Computed values

compound	space group	system	theory	remark	formation enthalpy [eV per atom]
Mn3GeC	Pm-3m	-	PBEsol	doubtful: it includes the strain energy of another functional's geometry	-0.1
BiCuRhLi	F-43m	-	MACE-MPA-0 (machine-learned potential)	-	-0.1
W4S5Se3	Pm	Pm configuration, 45% heteroatomic pairs	LDA	doubtful: it includes the strain energy of another functional's geometry	-0.9
GaScO3	C2/c	-	MACE-MPA-0 (machine-learned potential)	-	-2.7
Sc4BN5	C2/m	-	r2SCAN+rVV10	-	-1.4
HfZrO4	Pmc2_1	-	MACE-MPA-0 (machine-learned potential)	-	-3.6
AgYSi	P-62m	-	r2SCAN	doubtful: it includes the strain energy of another functional's geometry	-0.6
Sn5C4Ge	R3m	-	revTPSS	doubtful: it includes the strain energy of another functional's geometry	0.7
ScIn2P2Bi	P-6m2	-	PBE+D3(BJ)	-	0.1
VTaSe5	Pm	-	PBE	doubtful: it includes the strain energy of another functional's geometry	-0.4
Hg4SSe3	P3m1	-	r2SCAN	doubtful	-0.2
YGa2InN4	P3m1	-	r2SCAN	doubtful: it includes the strain energy of another functional's geometry	-0.6
MgSnCdO3	Pmm2	-	PBEsol	-	-1.5
CuAlCr4S8	F-43m	-	PBE	-	-0.8
Al2Zn2Li	P4/nmm	-	PET-OMAD-S (machine-learned potential)	-	0.0
SiGa	P63mc	-	PBE	-	0.3